Simulation summary

crystal & symmetry & case & method & remark & result & expt. \\
\hline
orthorhombic Al$_3$Mn$_3$SiGe$_2$ & Aem2, orthorhombic & - & GGA-PBEsol & doubtful & hole eff. mass (directional harmonic avg.) 1.009 m_0 & - \\
monoclinic benzene (C$_6$H$_6$) & - & at 2 GPa & DFT-LDA & doubtful & hole eff. mass (directional harmonic avg.) 1.856 m_0 & - \\
orthorhombic lanthanum yttrium oxide & Imma, orthorhombic & ε$_{biax}$ = +2% in the (100) plane & GGA-PBEsol & - & hole eff. mass (directional harmonic avg.) 1.001 m_0; energy relative to the unstrained structure 9.621 meV atom⁻¹; half-trace of the in-plane stress tensor (compression negative) 5.161 GPa & - \\
Mg3Zn3S5Se & P1 & - & WC & - & hole eff. mass (directional harmonic avg.) 0.514 m_0 & - \\
Rb3KZn2Pb2 & Pm, #6 & -2.25% equibiaxial strain in (001) & r²SCAN & - & hole eff. mass (directional harmonic avg.) 1.321 m_0; energy relative to the unstrained structure 1.563 meV atom⁻¹; half-trace of the in-plane stress tensor (compression negative) -0.249 GPa & - \\
AgCdAlTe3 & Cm & +1.6% biaxial strain in the (001) plane & GGA-PBEsol & doubtful & hole eff. mass (directional harmonic avg.) 0.161 m_0 & - \\
triclinic C$_7$H$_9$NO$_2$S & P1, triclinic & - & rVV10 & doubtful & hole eff. mass (directional harmonic avg.) 4.013 m_0 & - \\
tetragonal In$_3$P$_2$As & I-4m2, tetragonal & - & AM05 & doubtful: the gap is so narrow that the bands may be inverted & hole eff. mass (directional harmonic avg.) 0.051 m_0 & - \\
hexagonal SiGe & P-6m2, hexagonal & +1.5% biaxial (10-10) strain at constant perpendicular cell length & GLLB-SC & - & hole eff. mass (directional harmonic avg.) 0.183 m_0 & - \\
monoclinic CuKRbP & P2$_1$/m, monoclinic & - & r²SCAN & doubtful & hole eff. mass (directional harmonic avg.) 2.297 m_0 & - \\
triclinic C$_{38}$H$_{40}$Cl$_6$N$_6$O$_2$S$_2$ & P-1, triclinic & - & DFT-LDA & doubtful: the cell isn't fully relaxed & hole eff. mass (directional harmonic avg.) 0.783 m_0 & - \\
hexagonal LaSH & P-6m2, hexagonal & - & TASK & - & hole eff. mass (directional harmonic avg.) 0.492 m_0 & - \\
monoclinic calcium metavanadate & C2/m, monoclinic & - & r²SCAN & - & hole eff. mass (directional harmonic avg.) 3.244 m_0 & - \\
C12H8AgN5O3 & C2 & at 3 GPa & r2SCAN+D3(BJ) & doubtful & hole eff. mass (directional harmonic avg.) 3.952 m_0 & - \\
YScGaN3 & Imm2 & at 7.5 GPa & LAK & - & hole eff. mass (directional harmonic avg.) 0.511 m_0 & - \\
trigonal CdPbSe$_2$ & P3m1, trigonal & at 6 GPa & DFT-LDA & - & hole eff. mass (directional harmonic avg.) 0.708 m_0 & - \\
orthorhombic Al$_4$As$_3$Sb & I2$_1$2$_1$2$_1$, orthorhombic & - & r²SCAN & - & hole eff. mass (directional harmonic avg.) 0.253 m_0; median optical transition energy 4.569 eV; total energy with respect to the P-4m2-ordered phase -3.394 meV atom⁻¹ & - \\
cubic NbAlMg$_2$O$_6$ & Fm-3m, cubic & - & revTPSS & doubtful & hole eff. mass (directional harmonic avg.) 1.394 m_0 & - \\
monoclinic WCa$_2$SeO$_8$ & P2/c, monoclinic & uniaxial ε_[100] = +2.25%, ε$_⊥$ = 0 & r²SCAN & - & hole eff. mass (directional harmonic avg.) 2.419 m_0; energy relative to the unstrained structure 2.481 meV atom⁻¹; uniaxial stress (tension positive) 3.242 GPa & - \\
tetragonal Zn$_3$Cd$_2$Se$_5$ & I-4m2, tetragonal & - & GGA-PBEsol & - & hole eff. mass (directional harmonic avg.) 0.186 m_0 & - \\
rhombohedral In$_4$GaP$_2$As$_3$ & R3m, rhombohedral & - & r²SCAN & - & hole eff. mass (directional harmonic avg.) 0.089 m_0 & - \\
monoclinic beryllium diphosphide & P2$_1$/c, monoclinic & - & GGA-PBEsol & - & hole eff. mass (directional harmonic avg.) 0.412 m_0 & - \\
monoclinic tin selenide & P2$_1$/m, monoclinic & uniaxially strained by -2% along [100] & rVV10 & - & hole eff. mass (directional harmonic avg.) 0.104 m_0; energy relative to the unstrained structure 0.811 meV atom⁻¹; uniaxial stress (tension positive) -0.469 GPa & unstrained SnSe (orthorhombic, Pnma): hole mass = 0.15 m_e (density-of-states) \\
Hg$_6$TeS$_3$Se$_2$ & - & sheet, both in-plane lattice constants changed by +1.6% & GGA-PBEsol & - & hole eff. mass (directional harmonic avg.) 0.248 m_0; energy relative to the unstrained structure 1.777 meV atom⁻¹; mean in-plane 2D stress (positive = tensile) 0.646 N/m & - \\
tetragonal TiAlLiSe$_4$ & I-4, tetragonal & - & SCAN & doubtful & hole eff. mass (directional harmonic avg.) 1.267 m_0 & - \\
CaSnO3 & R-3 & +0.75% shear strain between [0001] and [1-100] & GLLB-SC & doubtful & hole eff. mass (directional harmonic avg.) 2.652 m_0 & - \\
tetragonal SrLi$_2$GeSe$_4$ & I-42m, tetragonal & at 2 GPa & r²SCAN & - & hole eff. mass (directional harmonic avg.) 0.615 m_0; median optical transition energy 5.987 eV & - \\
triclinic GaSe$_2$ & P1, triclinic & uniaxially strained by +0.8% along [100] & SCAN & doubtful & hole eff. mass (directional harmonic avg.) 1.317 m_0 & - \\
orthorhombic Al$_2$B$_4$N$_3$As$_3$ & Amm2, orthorhombic & - & rVV10 & - & hole eff. mass (directional harmonic avg.) 0.403 m_0 & - \\
rhombohedral Zn$_4$HgTe$_5$ & R3m, rhombohedral & - & GGA-PBEsol & - & hole eff. mass (directional harmonic avg.) 0.149 m_0 & - \\
hexagonal tin carbide & P6$_3$mc, hexagonal & uniaxially strained by +1.6% along [11-20] & TPSS & - & hole eff. mass (directional harmonic avg.) 0.169 m_0 & - \\
C6H6N2O2Te & P-1 & - & r2SCAN+D3(BJ) & - & hole eff. mass (directional harmonic avg.) 2.172 m_0 & - \\